First-principles data

With DD-RSH-CAM, we obtain for the Co interstitial in Al1 In1 P2 (P-4m2, #115) (remark: this charge state isn't settled) a distance from the Co atom to its nearest neighbour, P (charge +2) of 2.41 Å, a distance from the Co atom to its nearest neighbour, P (charge +1) of 2.35 Å and a distance from the Co atom to its nearest neighbour, P (charge 0) of 2.39 Å.